Computed values

HSE06 hybrid DFT run on B2CaGa2O7 (R32, #155) finished: E_form = -2.4 eV per atom